Calculated properties

* aqueous cleavage of the Si-H bond of Si(NH2)3-H (a cluster model of hydrogen-rich nitride or polysilazane) by water, associative pathway in pure water, 3 extra explicit H2O: LC-ωPBE-D3(BJ)/SMD//B3LYP-D4 (remark: this method missed its lab check) G(reactant complex) − G(separated reactants) at 25 °C 11.8 kJ/mol, activation free energy ΔG‡ from the isolated reactants to TS1 at 25 °C (H transfer with formation of the Si-O bond) 68.2 kJ/mol, free energy of intermediate 1 (adduct) at 25 °C with respect to the separated reactants -14.3 kJ/mol, free energy of the second transition state (Si-O bond formation with 2 hydrogen transfers) with respect to the isolated reactants at 25 °C 55.3 kJ/mol, relative free energy at 25 °C of the adduct formed as the second intermediate, with the sum of the isolated reactants set to zero -23.2 kJ/mol, relative Gibbs energy of TS3 (Si-H scission, 25 °C, separated reactants = 0) 49.0 kJ/mol
* acetone adsorbed on bare CoSi2(111), ending in a Si-Co-Si trilayer, molecularly adsorbed at 0.91 per nm²: vdW-DF2 (remark: a bond of the surface opens) shortest interfacial O-Si bond, adsorbate O to substrate Si 1.70 Å
* LiCo6Ge6 in P6/mmm, r2SCAN structure: r²SCAN + SOC ballistic conductance per unit area across the (0001) plane 0.812 ×10¹⁵ S/m², ballistic conductance per unit area across the (10-10) plane 0.243 ×10¹⁵ S/m², ballistic conductance per unit area across the (11-20) plane 0.244 ×10¹⁵ S/m², ballistic conductance per unit area across the (10-11) plane 0.473 ×10¹⁵ S/m²
* reaction Ti(CH3CH(CH3)OH)(CH3CH(CH3)O)2(NH2)* → Ti(CH3CH(CH3)O)2(NH2)* + CH3CH(CH3)OH* on N/Ti-terminated TiN(100): RPBE//rev-vdW-DF2 reaction barrier measured from the adsorbed reactant 0.36 eV
* gaseous hfac, name: the neutral radical of the hexafluoroacetylacetonato ligand: ωB97M-V//ωB97X-D3(BJ) C 2p component of the MO hosting the attached electron after geometry relaxation of the anion 55 %, O 2p component of the MO hosting the attached electron after geometry relaxation of the anion 42 %, root-mean-square (RMS) radius of the orbital occupied by the extra electron in the geometry-optimized anion 1.7 Å
* outward diffusive transport of O at the mixed Al–Ir termination of IrAl(110), oxygen at 2.0 atoms per nm², moving from its lowest energy minimum at depths of 2.15 to 4.3 Å to its lowest at depths up to 2.15 Å: r²SCAN+rVV10 on rescaled rev-vdW-DF2 geometries (remark: not checked against measurements; a whole plane shifted sideways, so it may depend on the slab's size) ZPE-uncorrected overall barrier 0.71 eV
* the aqueous cleavage of the Sb-O bond of Sb(OH)2-OSb(OH)2 (a cluster model of the native oxide of a III-V compound of Sb) by HF, 3 further explicit waters, etchant at 1 mol/L, associative path: PBE0-D3(BJ)/SMD//B3LYP-D4 (remark: this method missed its lab check; the change with temperature is unreliable) log10(k_Eyring/s⁻¹) per bond at 80 °C with 1 mol/L etchant 6.9
* CHCHC* → CHC* + CH* on Mo(321): RPBE//rev-vdW-DF2 (remark: not checked against measurements) ΔE_rxn (species adsorbed separately) -0.14 eV
* monoclinic hafnium dioxide in P2_1/c, F–H defect pair (F_O–H_i), 3-fold Hf-coordinated O site, mean distance 2.08 Å, total magnetic moment 1 μB for q = -1 and 0 μB for q = -2, metastable configuration for q = -2: HSE06 (remark: one charge is never the lowest (negative U); one charge would lose its carrier to a band; the host also self-traps holes; such energies were too low in their lab check) photon energy of vertical emission on hole capture at charge -2, if radiative 4.92 eV
* pair of neutral In atoms in vacuum, lowest electronic state found, relative to the separated-atom limit: scalar-relativistic PBE0 (remark: not checked against measurements) interaction energy at a separation of 1.4 Å 48.92 eV, interaction energy at a separation of 1.5 Å 31.85 eV, interaction energy at a separation of 1.6 Å 20.76 eV, interaction energy at a separation of 1.8 Å 8.592 eV, interaction energy at a separation of 2 Å 3.088 eV, interaction energy at a separation of 2.2 Å 0.554 eV
* β-Si3N4(0001) with 6.0 NH2 and 6.0 NH per nm², band of the rock of NH2 bonded to Si (one mode per cell) at the reacting site before the step N-H* + SiH3(NiPr2) → N-SiH3* + HNiPr2, 1.5 nm² cell: PBEsol (remark: not checked against measurements; less sure, as it couples to atoms that were held; rough, from few k-points) infrared band strength per cell, summed over the two in-plane axes 35 km/mol
* amorphous SiO2 surface bearing 4.1 OH groups per nm², HfCl4 adsorbed on a full inhibitor layer of 2,2,6,6-tetramethyl-3,5-heptanedione (enol) (bound by Hthd + OH* → C11H19O2* + H2O; 1.4 per nm²), less one molecule per cell,, supercell area of 1.45 nm²: transition-state theory on ωB97M-V//r²SCAN+rVV10 (remark: not checked against measurements; one patch of a glass that a learned potential made; the slab has a lower form; with estimated vibrations) Arrhenius E_a for molecular desorption at 250 °C 1.58 eV, log10(k_des/s⁻¹) for molecular desorption at 150 °C -1.1, log10(k_des/s⁻¹) for molecular desorption at 250 °C 2.5, log10(k_des/s⁻¹) for molecular desorption at 350 °C 4.9
* dissociative electron attachment to gas-phase SiHCl yielding SiH⁻ + Cl: B2GP-PLYP-D3(BJ)//ωB97X-D3(BJ) (remark: not checked against measurements) reaction threshold energy from thermochemistry at 0 K 3.21 eV
* gas-phase DI channel e⁻ + BCl(NH2)2 → 2e⁻ + B(NH2)2⁺ + Cl: PBE0-D3(BJ)//ωB97X-D3(BJ) (remark: not checked against measurements) reaction threshold energy from thermochemistry at 0 K 11.11 eV
* AlH(N(CH3)2) adsorbed on Al-terminated γ-TiAl(110): rev-vdW-DF2 (remark: this method missed its lab check) reaction energy to form it from solid aluminum and gaseous CH4, NH3 and H2 0.21 eV
* amorphous mixed oxide of indium, gallium and zinc in the atomic proportions 4:1:1, 16 O atoms (those within 4 Å of the defect) at an O vacancy holding one H (charge +1; as H on metal; the missing O was bonded to 4 In; nearest metals In at 2.0 Å, In at 2.1 Å, In at 2.2 Å, In at 2.8 Å and In at 3.7 Å): r²SCAN (remark: not checked against measurements; a learned potential made the glass; without the cell's charged background, about 0.2 eV higher per unit of positive charge) mean initial-state ΔE_B(O 1s) relative to the same atoms with no defect 0.16 eV
* H-passivated Si(001)-(2×1) with nonrebonded SB step edges, reaction SiCl4(g) + H* → SiCl3* + HCl(g) (exchange with a surface group; the two bonds swap partners) at a surface Si atom at a step's edge, surface supercell of 4.73 nm²: HSE06-D3(BJ)//r²SCAN+rVV10 (remark: not checked against measurements) ΔE_ads before reaction (negative if bound) -0.44 eV, reaction energy ΔE, separated reactants → separated products 0.55 eV, reaction energy from separated reactants to adsorbed products, before desorption 0.33 eV, energy of desorption of the gaseous product 0.22 eV
* gas-phase dissociative electron attachment e⁻ + Ti(OtBu) → Ti⁻ + OtBu: r²SCAN-D4//ωB97X-D3(BJ) (remark: not checked against measurements; a ground state's spin is unsure) reaction threshold energy from thermochemistry at 0 K 3.56 eV
* neutral P atom interacting with a neutral Fe atom in vacuum, collision treated classically, repulsive wall only, lowest state found, as a function of relative translational energy: scalar-relativistic r²SCAN (remark: not checked against measurements) momentum-transport cross section for collisions at 100 eV 2.88 Å², momentum-transport cross section for collisions at 300 eV 1.76 Å², momentum-transport cross section for collisions at 1000 eV 0.874 Å², momentum-transport cross section for collisions at 3000 eV 0.402 Å²
* wurtzite aluminium nitride, Ge incorporated on the Al sublattice, defects of charge -1 at 1×10²⁰ cm⁻³, no scattering by free electrons or holes, mean over crystal directions: PBEsol (partly with r²SCAN force constants) + T-matrix and Boltzmann transport (remark: the same calculation in r2SCAN missed its lab check on dopants that give free carriers; the defect's scattering is probably a little low) k_L (T = 300 K, boundary scattering length 20 nm) 25.7 W/mK, k_L (T = 300 K, boundary scattering length 100 nm) 48.3 W/mK, k_L (T = 300 K, boundary scattering length 1000 nm) 67.9 W/mK
* pyridine adsorbed on hydroxylated hexagonal La2O3(0001), with 10.0 OH per nm², molecularly adsorbed at 0.83 per nm²: r²SCAN+rVV10 (remark: one of several forms of this termination; the surface is metastable, as it has a lower form) Q_Bader(adsorbate), net 0.00 e, vacuum level shift upon adsorption -0.31 eV
* interstitial hydrogen near the interface of a pseudomorphic Si0.5Ge0.5 layer on Si(001), 1.4 Å into Si0.5Ge0.5 from interface 1, bonded to 1 Ge + 1 Si at charge +1 and to 1 Si at charge -1: HISS (remark: one site in one model; a metastable level in HSE06; its depth differs with its charge; the same calculation in HSE06 missed its lab check) E_t − E_v (+1/0), Si0.5Ge0.5 0.69 eV
* neutral Se atom interacting with a neutral Y atom in vacuum, lowest state found, positive when the dipole vector (− to +) points toward Y: scalar-relativistic r²SCAN dipole moment function μ(R) at R = 2.2 Å 5.38 D
* amorphous mixed oxide of indium, gallium and zinc in the atomic proportions 5:1:6, 11 O atoms (those within 4 Å of the defect) at interstitial H (charge -1; as H on metal; nearest metals In at 1.9 Å, Zn at 1.9 Å, Zn at 2.4 Å, In at 2.5 Å and Ga at 3.2 Å): r²SCAN (remark: not checked against measurements; a learned potential made the glass; usually not the lowest form at this charge; without the cell's charged background, about 0.2 eV higher per unit of positive charge) mean initial-state ΔE_B(O 1s) relative to the same atoms with no defect -0.12 eV
* gas-phase dissociative electron attachment e⁻ + BH(OMe) → B(OMe) + H⁻: r²SCAN-D4//ωB97X-D3(BJ) (remark: not checked against measurements) reaction threshold energy from thermochemistry at 0 K 1.95 eV
* sellaite (magnesium difluoride), Si incorporated on the Mg sublattice: r²SCAN with HSE06 band edges zero-phonon energy for hole capture at a centre of charge 0 6.06 eV, lattice reorganization energy λ (h⁺ capture, initial q = 0) 3.10 eV, average phonon energy for hole capture in charge state 0 47 meV, Huang–Rhys factor S (lower bound, hole capture, q = 0) 66.0, classical activation energy for non-radiative capture of a hole by the defect with charge 0 0.71 eV, PL FWHM (300 K, hole capture, initial charge 0) 1.06 eV
* gas-phase dissociative ionization e⁻ + Mo(C2Me2)(CO)4 → Mo(C2Me2)(CO)3 + CO⁺ + 2 e⁻, C2Me2: 2-butyne: PBE0-D3(BJ)//ωB97X-D3(BJ) (remark: not checked against measurements) reaction threshold energy from thermochemistry at 0 K 15.75 eV
* gas-phase reaction Al(EtCp)(CH3)2 → AlH(CH3)2 + cyclo[C(CHCH3)CHCHCHCH]: CCSD(T)//PBE0-D3(BJ) (remark: the same calculation in ωB97M-V missed its lab check) ΔH_rxn at 298 K 169.0 kJ/mol
* an O vacancy with added 2 H near the interface of amorphous Al2O3 on amorphous InGaZn4O7, 0.2 Å into the amorphous Al2O3 from interface 1: HSE06 (remark: one site in one model; a nearby site is lower; a lower state of another sort isn't counted; not checked against measurements) energy released on binding 2 free H atoms at constant charge +1 3.13 eV
* the gas-phase dissociation NHtBu⁺ (rearranged) → tBu + NH⁺, parent molecule: tert-butylaminyl radical: ωB97M-V//ωB97X-D3(BJ) (remark: not checked against measurements; a ground state's spin is unsure) E_diss at 0 K 11.83 eV
* Y,F-codoped polar orthorhombic ZrO2 (Pca2₁) with Y on 3.12% of cation sites and F on 1.56% of anion sites, zero stress, single Zr31YO63F SQS, homogeneous polarization switching via the tetragonal phase: r²SCAN+rVV10 volume per cation at the transition state 34.15 Å³, calculated band gap (at the transition state) 4.7 eV
* [Sr(NO3)(H2O)8]⁺(aq), capped square antiprismatic, singlet, ligand bound by 1 O; ligand, in any protonation state: nitrate: ωB97M-V/SMD//B3LYP-D4 with 12 explicit outer waters total charge on the outer waters from IAO population analysis 0.30 e